According to optB86b-vdW, a parallel bilayer of H-WTe2 on PtS2 in AbC AbA stacking (anion positions in capital letters, lowest plane first, strained to remove the lattice mismatch) (remark: not checked against measurements; sensitive to the choice of valence shells) has a vdW gap d_vdW (atomic plane to atomic plane) of 3.119 Å.
At the DFT-LDA level, a bilayer of GaSe-type GaInS2 (S-In-Ga-S from the bottom) on SnS2 in AbC AbbA stacking (anion positions in capital letters, lowest plane first, strained to remove the lattice mismatch) (remark: not checked against measurements) shows a vdW gap d_vdW (atomic plane to atomic plane) of 2.811 Å, an electrostatic potential difference (vacuum above minus vacuum below) of 431.0 mV, an interlayer C-mode frequency (rigid-layer approximation) of 19.1 cm⁻¹ and a rigid-layer breathing mode frequency of 29.8 cm⁻¹.
At the optB86b-vdW level, a bilayer of GaSe-type GaInS2 (S-Ga-In-S from the bottom) on PtSe2 in AbC AccA stacking (sites lettered from the bottom, anions in capitals, strained to a common lattice) (remark: not checked against measurements; sensitive to the choice of valence shells) shows a vdW gap d_vdW (atomic plane to atomic plane) of 2.996 Å.
According to optB86b-vdW, a stack of two WSSe monolayers with opposing dipoles (Se-W-S/S-W-Se) in the AbA BcB arrangement (out-of-plane pressure of 1 GPa, stacking labeled bottom to top, anions in uppercase) (remark: not checked against measurements; sensitive to the choice of valence shells) has a vdW gap d_vdW (atomic plane to atomic plane) of 2.913 Å.